Simulation summary

Compound  Space group  Theory  Result
FeTiNbO6  P42nm  HSE06 hybrid DFT  maximum magnitude of the atomic-sphere moment μ(Fe) 4.06 μ_B
Bi5Al2O12  C2/m, No. 12  HSE06 hybrid DFT  maximum magnitude of the atomic-sphere moment μ(O) 0.11 μ_B
Au(AsF6)F  Imma, No. 74  HSE06 hybrid DFT  maximum magnitude of the atomic-sphere moment μ(Au) 0.55 μ_B
Ca5MnCl12  C2/m, No. 12  HSE06 hybrid DFT  maximum magnitude of the atomic-sphere moment μ(Mn) 4.54 μ_B